Σ11 (113) symmetric tilt grain boundary about the [1-10] axis in fluorite CoSi₂, with P substituting for Co, solute coverage 1.07 atoms/nm² | DFT (PBEsol) (remark: not checked against measurements) | energy of segregation from the same kind of site in bulk CoSi₂ to the most stable site (negative if bound) -0.28 eV